{"compound": "amorphous InGaZnO4", "system": "Zn atom (bonded to 4 O; 3.65 Å from the defect) at an O vacancy (charge +2; the missing O was bonded to 1 In, 1 Ga and 1 Zn; nearest metals Zn at 2.3 Å, In at 2.6 Å, Ga at 2.7 Å, Zn at 3.2 Å and In at 3.4 Å)", "method": "r²SCAN", "remark": "not checked against measurements; a learned potential made the glass; without the cell's charged background, about 0.2 eV higher per unit of positive charge; with the core hole its sign may differ", "Zn 1s BE shift (initial state only) vs. mean Zn BE of the defect-free film [eV]": 0.21, "initial-state Zn 1s core-level binding energy shift relative to the same atom in the defect-free structure [eV]": 0.14}